- C15 YRh₂, -2.25% biaxial strain in the (001) plane: DFT-PBEsol density 9.667 g/cm³, avg. NN distance r_NN 2.727 angstrom, d_min(Y–first shell) 3.032 angstrom, maximum distance from Y to its first-shell neighbors 3.205 angstrom, strain along the (001) plane normal 2.611 %